When Ga2Al3As5 [#160] (with the lattice vectors of In2Al3As5) is calculated with DFT-PBE, the calculated lowest direct bandgap is 0.228 eV.
When HfTiO4 [Cmmm] is calculated with GW (G0W0 from LDA), the calculated lowest direct bandgap is 3.930 eV.
We ran HSE06@PBE on Cd4S3Se [#8] (-1.5% (001) biaxial strain) and found that its calculated lowest direct bandgap is 1.703 eV.
When HfSn2GeO8 [#35] (+3% strain along the [100] axis, no transverse cell relaxation) is calculated with DFT-PBEsol, the calculated lowest direct bandgap is 1.489 eV.